Computed values

Compound & Symmetry & System & Theory & Remark & Result & expt. \\
\hline
CaCr2Se4 & P2/m & vanadium substituting for chromium (site 2 of 2), sublattice concentration 1/8 & DFT-PBEsol & - & total spin magnetic moment of the cell 23 μ_B; maximum spin magnetic moment on a single atom 2.942 μ_B & - \\
Bi2S2Se & - & bromine substituting for selenium in a sheet, sublattice concentration 1/7 & DFT (LDA) & - & workfunction 5.04 eV & - \\
Hf3Ta2C5 & C2/m & neutral hafnium on the tantalum site, 30-atom cell, chemical potentials of the pure elements & DFT-HSE06 & doubtful: it includes the strain energy of another functional's geometry & ΔE_f -0.58 eV & - \\
La3Ni4Ga2 & C2/m & - & rev-vdW-DF2 & - & mean density of states in a window of roughly ±0.4 eV centred on E_F 0.810 states/eV per atom & - \\
KRbU2O6 & Fm-3m & - & DFT-r2SCAN & - & isotropic shear modulus μ (Hill approximation) 74.09 GPa; VRH Young's modulus 190.0 GPa; maximum zone-centre phonon frequency ω_max of the modelled cell 804.6 cm⁻¹; maximum spin magnetic moment on a single atom 1.083 μ_B; ΔH_mix relative to RbUO3 (Pm-3m) and KUO3 (Pm-3m) 0.691 meV atom⁻¹; Poisson's ratio (Voigt–Reuss–Hill average) 0.282 & - \\
Nb2VMo & F-43m & neutral missing vanadium atom, supercell size: 32 atoms & DFT-HSE06 & - & mean density of states in a window of roughly ±0.4 eV centred on E_F 0.886 states/eV per atom & - \\
La3NTe3 & C2/m & phosphorus substituting for tellurium (next to 5 La and 1 Te), 16.7% P doping & DFT-r2SCAN & - & total spin magnetic moment of the cell 1 μ_B; maximum spin magnetic moment on a single atom 0.366 μ_B & - \\
Ti3V3Pt2 & R32 & - & r2SCAN-L & - & formation energy per atom -0.53 eV atom⁻¹ & - \\
LaGa2Ge2 & P-3m1 & (11-20) surface, 4.4 Å film & DFT-PBEsol & - & E_surf 0.85 J/m^2 & - \\
MnRhTe & F-43m & (110) facet, film thickness 6.4 Å & HSEsol & - & theoretical E_gap 0.00 eV & - \\
Pt3Cu & R-3m & (10-10) surface, 5.5 Å film & PET-MAD-S 1.6 (machine-learned potential) & - & E_surf 2.01 J/m^2 & - \\
Mn3FeNi12 & Cmmm & neutral missing manganese atom (site 1 of 2), 32-atom cell, chemical potentials of the pure elements & r2SCAN+rVV10 & doubtful: it includes the strain energy of another functional's geometry & ΔE_f 3.15 eV & - \\
Ta2Mo5C3N4 & P-6m2 & boron substituting for carbon (next to 3 Mo and 3 Ta), 11.1% B doping & DFT-PBEsol & - & mean density of states in a window of roughly ±0.4 eV centred on E_F 0.429 states/eV per atom & - \\
InAl2As2Sb & I-4m2 & - & SevenNet-l3i5 (machine-learned potential) & - & lowest zone-center optical phonon frequency (negative if imaginary) 58.49 cm⁻¹ & - \\
HfTiFeIr & F-43m & - & DFT-r2SCAN & doubtful: it includes the strain energy of another functional's geometry & formation energy per atom -0.66 eV atom⁻¹ & - \\
Co2Pd4Ni5 & C2/m & - & DFT-r2SCAN & - & average volume per atom 12.3 Å3/atom & - \\
Zn4Se3Te & Amm2 & neutral Zn vacancy (next to 3 Se and 1 Te), 32-atom cell, from the pure elements & DFT-r2SCAN & - & ΔE_f 3.08 eV & - \\
double perovskite MgLa2GeO6 & - & carbon substituting for oxygen, 8.33% C doping & DFT-HSE06 & - & lattice parameter a 5.495 Å; cell length c 13.70 Å; average nearest-neighbor distance at the 2-coordinate dopant site 2.084 Å; relative change in volume per atom 3.060 % & - \\
WMoS3Te & Pm & - & r2SCAN+rVV10 & - & theoretical minimum direct band gap 1.418 eV & - \\
magnesium orthosilicate & Fd-3m & - & DD-r2SCANH & - & theoretical largest energy gap near the Fermi level 9.185 eV; theoretical gap between the highest occupied and lowest unoccupied levels 9.185 eV & Mg2SiO4 (forsterite, Pnma): band gap 8.8 eV (298 K, approximate value) \\
Fe9Ge & C2/m & (010) facet, film thickness 4.0 Å & DFT-r2SCAN & - & magnetization M 2.58 μB per atom & - \\
FeAuZn & P4/nmm & nickel substituting for iron, sublattice concentration 1/8 & SevenNet-l3i5 (machine-learned potential) & doubtful: it relaxed to a cell whose proportions differ from the given one's by over 8% & substitution energy -0.14 eV & - \\
HfCr2Al5 & C2/m & Ti substituting for Hf, 1 in 4 & DFT-PBEsol & doubtful: the cells may be in different spin or electronic states, so their differences needn't come from the stated change & substitution energy 0.06 eV & - \\
Y2GeSb & - & slab model of the (001) surface, ~8 Å thick, indexed on the ordered crystal's axes, outermost Y replaced by Sc & DFT-PBEsol & - & theoretical E_gap 0.00 eV & - \\
MnRh3Ga2 & P-3m1 & neutral Mn-on-Rh antisite (next to 6 Ga and 2 Mn), 36-atom cell & optB88-vdW & - & mean density of states in a window of roughly ±0.4 eV centred on E_F 0.422 states/eV per atom; spin polarisation in the vicinity of the Fermi level 9.75 %; total spin magnetic moment of the cell 29.31 μ_B; maximum spin magnetic moment on a single atom 3.557 μ_B & - \\
TaVCo & Ima2 & - & HSEsol & - & mean density of states in a window of roughly ±0.4 eV centred on E_F 0.670 states/eV per atom; ΔH_mix relative to Ta2Co (I4/mcm) and V2Co (I4/mcm) 33.28 meV atom⁻¹ & - \\
MgZrPd2 & - & (110) film, about 9 Å thick, with Zn for the outermost Mg & MS1 & - & workfunction 4.08 eV & - \\
CrAlSe3 & Cmc21 & - & DFT-HSE06 & - & maximum spin magnetic moment on a single atom 3.164 μ_B & - \\
Ba2CuWO6 & I4/mmm & neutral missing oxygen atom (6-fold site), supercell size: 30 atoms & DFT-HSE06 & doubtful & theoretical largest energy gap near the Fermi level 1.398 eV & - \\
iron digermanide & P42/mnm & neutral interstitial carbon, supercell size: 24 atoms & EV93 & doubtful: the moment doesn't fit the electron count, so bands are partly filled on this k-mesh & total spin magnetic moment of the cell 1.252 μ_B; maximum spin magnetic moment on a single atom 0.472 μ_B & - \\
TaNb3O8 & Immm & (001) surface, 10.5 Å film & DFT-HSE06 & - & theoretical E_gap 0.00 eV & - \\
In3Al2P4As & Imm2 & - & PET-OMat-S (machine-learned potential) & - & average volume per atom 24.6 Å3/atom & - \\